First-principles data

Task: estimate the ωB97X-D3(BJ) result for gaseous PMe2(OSiMe3)⁺ (doublet, cation of: dimethyl(trimethylsiloxy)phosphine).
Answer: centre-to-ligand P–C distance 1.787 Å, P–O separation 1.538 Å, angle between two P–C bonds 112 °, minimum C-P-O angle 109 ° and largest carbon–phosphorus–oxygen bond angle 112 °

Task: estimate the HSE06 on r²SCAN geometries result for a Zn atom (bonded to 4 O; 3.87 Å from the defect) at an O vacancy (charge 0; the missing O was bonded to 2 In and 2 Zn; nearest metals In at 1.7 Å, Zn at 2.2 Å, In at 2.4 Å, Zn at 2.6 Å and Zn at 3.3 Å) in amorphous In-Zn-O with In:Zn = 2:1 (remark: such values missed their lab check; a learned potential made the glass).
Answer: zinc-67 quadrupolar coupling C_Q 22.4 MHz

Task: estimate the rev-vdW-DF2//r²SCAN+rVV10 result for the removal of one surface atom as AlH(g) on H adsorbed on clean Al(110), coverage 6.7 nm⁻² (0.90 nm² slab cell) (remark: not checked against measurements; a rebuilt layer, which a real surface needn't reach; an upper bound).
Answer: removal energy of the most easily removed site found, with surface species providing any ligands 3.15 eV

Q: What does PBE0-D3(BJ)//ωB97X-D3(BJ) give for an intermediate complex in the ligand exchange TiCl4 + Al(CH3)3 → Ti(CH3)Cl3 + Al(CH3)2Cl in the gas phase (singlet state, old and new bonds both present) (remark: not checked against measurements)?
A: The H(298 K) − ΣH(free reactants, 298 K) is -37.1 kJ mol⁻¹.